| formula | symmetry | system | theory | remark | result |
|---|---|---|---|---|---|
| hafnium monoxide | P6̄2m | uniaxial [112̄0] strain of -3% | LDA | - | DOS within ~0.2 eV of E_F 0.028 states/eV per atom |
| Au₂CuSn | R3m | - | HSE12+SOC | - | DOS within ~0.2 eV of E_F 0.257 states/eV per atom; average electron speed at the Fermi level 12.34 10⁵ m/s |
| Ti₃Ga | Cmcm | at the lattice parameters of Ti₃Pb | HSE06 | doubtful: the average over energy may be far from the value at the Fermi level itself, and can even change the other way | DOS within ~0.2 eV of E_F 0.483 states/eV per atom |
| Ni₅Si | P6̄2m | uniaxial [112̄0] strain of +0.75% | r2SCAN | - | DOS within ~0.2 eV of E_F 1.199 states/eV per atom; strain-induced change in total energy 0.389 meV/atom; uniaxial stress (+ tensile, − compressive) 1.632 GPa |
| TiNbPd₈ | P4/m | - | HISS | - | DOS within ~0.2 eV of E_F 0.594 states/eV per atom |
| Mn₅Ir₄ | I4/mmm | 3 GPa | r2SCAN | not the ground state | DOS within ~0.2 eV of E_F 0.747 states/eV per atom; spin polarisation in the vicinity of the Fermi level 41.98 %; largest local spin magnetic moment μ_spin 2.943 μ_B |
| Pd2MnGa | Fm-3m | at 10 GPa | r2SCAN | - | DOS within ~0.2 eV of E_F 0.417 states/eV per atom; average electron speed at the Fermi level 7.750 10⁵ m/s; spin polarisation in the vicinity of the Fermi level -19.35 %; largest local spin magnetic moment μ_spin 4.031 μ_B |
| Ru₂Si | P6₃/mmc | - | revTPSS | - | DOS within ~0.2 eV of E_F 1.321 states/eV per atom |
| Ca₃Cd | Cmcm | - | PBEsol | - | DOS within ~0.2 eV of E_F 1.129 states/eV per atom |
| Ru4Ni | Immm | - | r2SCAN | - | DOS within ~0.2 eV of E_F 0.928 states/eV per atom |
| FeAlSi2 | Cmcm | +4.5% uniaxial strain along [001] | r2SCAN | - | DOS within ~0.2 eV of E_F 0.346 states/eV per atom; strain-induced change in total energy 19.08 meV/atom; uniaxial stress (+ tensile, − compressive) 10.60 GPa |
| NiSn | C2/m | - | PBEsol | - | DOS within ~0.2 eV of E_F 0.350 states/eV per atom; Voigt–Reuss–Hill shear modulus 61.49 GPa; Young's modulus E in the Hill approximation 159.7 GPa; Poisson's ratio (Hill) 0.298; longitudinal wave velocity of the polycrystalline aggregate 4.846 km/s; polycrystalline transverse sound velocity 2.597 km/s |
| Ta₂WSiC₄ | P3m1 | biaxially strained by +1.5% in the (0001) plane | r2SCAN | - | DOS within ~0.2 eV of E_F 0.475 states/eV per atom; strain-induced change in total energy 5.885 meV/atom; direction-averaged in-plane stress σ_ip (positive for tension) 4.652 GPa |
| PtNi₃Al₄ | Im3̄m | - | HSE06 | - | DOS within ~0.2 eV of E_F 0.273 states/eV per atom; Voigt–Reuss–Hill shear modulus 68.14 GPa; Young's modulus E in the Hill approximation 181.2 GPa; elastic stiffness coefficient c11 217.1 GPa; elastic stiffness coefficient c12 156.8 GPa; elastic stiffness coefficient c44 116.6 GPa |
| Y₃O₂ | R3̄m | - | r2SCAN | doubtful: the average over energy may be far from the value at the Fermi level itself, and can even change the other way | DOS within ~0.2 eV of E_F 0.716 states/eV per atom |
| TiWCSi | R3m | - | MGGAC | - | DOS within ~0.2 eV of E_F 0.683 states/eV per atom; average electron speed at the Fermi level 3.914 10⁵ m/s |
| Ru₂CoAl₃ | Cmmm | - | r2SCAN | - | DOS within ~0.2 eV of E_F 0.690 states/eV per atom |
| InB3NP3 | Pm | at 9 GPa | GFN1-xTB (tight binding) | - | DOS within ~0.2 eV of E_F 0.219 states/eV per atom |
| NpRh₂Ge₂ | I4/mmm | uniaxially strained by +4.5% along [001], zero transverse strain | PBEsol+SOC | - | DOS within ~0.2 eV of E_F 1.498 states/eV per atom; largest local spin magnetic moment μ_spin 3.393 μ_B; maximum absolute site-resolved orbital moment m_orb 3.339 μ_B |
| AuIn | P2₁/m | - | PBEsol | - | DOS within ~0.2 eV of E_F 0.286 states/eV per atom; average electron speed at the Fermi level 11.17 10⁵ m/s |
| V₃NiS₆ | R3̄ | - | PBEsol | - | DOS within ~0.2 eV of E_F 0.776 states/eV per atom; spin polarisation in the vicinity of the Fermi level 2.01 %; largest local spin magnetic moment μ_spin 0.354 μ_B |
| La₂Pd₄Pt₂Al | C2/m | - | PBEsol | - | DOS within ~0.2 eV of E_F 0.357 states/eV per atom |
| LaPtPdIn₂ | P4/nmm | at the lattice parameters of LaPtPdAl₂ | PBEsol | - | DOS within ~0.2 eV of E_F 0.617 states/eV per atom |
| antiperovskite Sc₃InN | - | - | LAK | - | DOS within ~0.2 eV of E_F 0.508 states/eV per atom |
| Gd2AgZn | P4/mmm | - | optB88-vdW+U+SOC | - | DOS within ~0.2 eV of E_F 0.711 states/eV per atom; largest local spin magnetic moment μ_spin 6.980 μ_B; maximum absolute site-resolved orbital moment m_orb 0.005 μ_B |
| HfNbPtS6 | P3m1 | -4.5% biaxial strain in the (0001) plane, other dimensions held | vdW-DF-cx | - | DOS within ~0.2 eV of E_F 0.263 states/eV per atom |
| TaWMo3 | Cm | -1.2% biaxial strain in the (001) plane | r2SCAN | - | DOS within ~0.2 eV of E_F 0.444 states/eV per atom; strain-induced change in total energy 5.818 meV/atom; direction-averaged in-plane stress σ_ip (positive for tension) -4.652 GPa |
| titanium disulfide | R3̄m | 2 GPa | LDA | - | DOS within ~0.2 eV of E_F 0.210 states/eV per atom; average electron speed at the Fermi level 3.338 10⁵ m/s |
| VMnCo₆ | P6̄m2 | - | PBEsol+SOC | - | DOS within ~0.2 eV of E_F 1.287 states/eV per atom |
| Ir₂Pt₂Cu₃ | C2/m | - | r2SCAN | - | DOS within ~0.2 eV of E_F 0.883 states/eV per atom |
| Au2Sb3 | P63/mmc | on the lattice of Au2Bi3 | r2SCAN | - | DOS within ~0.2 eV of E_F 0.514 states/eV per atom |
| Ta3W2CN4 | P3m1 | on the lattice of Ta3Zr2CN4 | HSE06 | - | DOS within ~0.2 eV of E_F 0.165 states/eV per atom |